Computed values

Calculations on rock-salt barium monosulfide (Fm-3m, no. 225) with DFT (r2SCAN) yield a density of 4.24 g/cm³, an energy above competing phases of -330 meV/atom and a cohesive energy of 4.92 eV/atom. Measurements on BaS (Fm-3m) find a density of 4.36 g/cm³ and a cohesive energy of 217.6 kcal/mol (experimental atomization energy per formula unit).
Calculations on Ca2PdSi (Amm2, no. 38) with DFT (r2SCAN) yield a net moment of 0.00 μB per atom.